When an As vacancy with added O near the interface of Al2O3 on As-terminated In0.5Ga0.5As(001) (1.1 Å into the In0.5Ga0.5As from interface 1, the upper As-terminated (001) face of In0.5Ga0.5As against Al2O3) is calculated with HISS (remark: one site in one model; one charge is only metastable; the same calculation in HSE06 missed its lab check), the defect transition level (+1/0) above EV of In0.5Ga0.5As is 1.22 eV.